Calculated properties

Formula  System  Functional  Remark  Initial-state energy relative to the isolated neutral dangling bond, gas-phase H₂ and a hole at the Si valence-band maximum [eV]
Si dangling bond back-bonded to two Si and one O near the HfSiO₄/Si(001) interface  0.7 Å into the Si from interface 1, the upper (001) face of Si against HfSiO4, total charge +1, reaction: Si-H + H on an anion → bare Si + H2  r2SCAN  one path at one site in one model; the reactants have a lower arrangement; the same calculation in HSE06 missed its lab check  -0.45